Simulation summary

At the HSE06-D3(BJ)//r2SCAN+rVV10 level, the etch step (*O)SiF3 + COF2(g) → *OCOF + SiF4(g) (COF2 breaking the last Si-O back bond; once the site has reacted with 2 HF) on amorphous SiO2 surface with a coverage of 4.1 OH/nm² (Si site, reactant r(Si-F) = 1.56, 1.57, 1.57 Å and r(Si-O) = 1.60 Å, rupture of the 1.60 Å bond, A_cell = 1.45 nm²) (remark: not checked against measurements; a better way to the gas may need less; one patch of a glass that a learned potential made; one site of one small amorphous model; the surface is metastable, as it has a lower form) shows a desorption energy of the gas-phase product of 0.28 eV.
At the rev-vdW-DF2//r2SCAN+rVV10 level, the etch step (*Si)SiCl3 + *Si-Cl → *Si-*Si + SiCl4(g), where the two that stay were already bonded before the step (SiCl4 leaving, with a neighbour's Cl; once the site has reacted with 2 HCl) on Cl-terminated Si(111) with one Cl per top-layer Si atom (simulation cell with a 1.15 nm² cross-section parallel to the surface) (remark: r2SCAN+rVV10 missed its lab check on desorption; a better way to the gas may need less; includes the strain of a crowded layer) shows a product desorption energy of 0.56 eV.
At the rev-vdW-DF2//r2SCAN+rVV10 level, the etch step (*Ge)2(*SiH)GeH + Br(g) → (*Ge)2(*SiH)Ge• + HBr(g) (Br• taking H) on (100)-oriented Si0.5Ge0.5 with a 2×1 surface whose dimer atoms each carry one H (computational cell spanning 1.22 nm² in the surface plane) (remark: not checked against measurements; one random arrangement of the alloy) shows a desorption energy of the gas-phase product of 0.30 eV.
According to HSE06-D3(BJ)//r2SCAN+rVV10, the ligand transfer F* + Hhfac → hfac* + HF, which hands hfac to a top Hf atom (originally bonded to 5 F and 3 O) on F-terminated m-HfO2(-111) (18.3 F nm⁻²) (simulation cell with a 1.31 nm² cross-section parallel to the surface) (remark: not checked against measurements; includes a rearrangement after desorption; the starting site has a lower form; the surface is metastable, as it has a lower form) has a product desorption energy of -0.01 eV.
According to RPBE//r2SCAN+rVV10, the reaction Mg(C5H5)2(g) + H* → MgC5H5* + C5H6(g) (exchange with a surface group; the molecule's C atom bonds to the surface group's H atom, and the rest of the molecule stays on the surface) at a surface N atom on hydrogen-terminated AlN(000-1) surface (θ(H) = 3/4, in-plane cell area 1.00 nm²) (remark: not checked against measurements; includes a rearrangement after desorption) has a desorption energy of the gaseous product of -1.38 eV.
According to ωB97M-V//r2SCAN+rVV10, the reaction N-H* + Ta(NtBu)(NEt2)3 → N-Ta(NtBu)(NEt2)2* + HNEt2 (first ligand exchange) on β-Si3N4(0001), surface coverage 6.0 NH2 nm⁻² and 6.0 NH nm⁻² (cell cross-section 1.50 nm² parallel to the surface) (remark: not checked against measurements; includes a rearrangement after desorption) has a desorption energy of the gaseous product of -0.32 eV.
According to rev-vdW-DF2//r2SCAN+rVV10, the reaction O-H* + SiMe3(NMe2) → O-SiMe3* + HNMe2 (first ligand exchange) on (0001)-oriented α-Al2O3 with a hydroxylated surface, 15.3 bridge-bonded OH per nm² (cell cross-section 1.37 nm² parallel to the surface) (remark: not checked against measurements; includes a rearrangement after desorption; the by-product is still bonded) has a desorption energy of the gaseous product of -1.72 eV.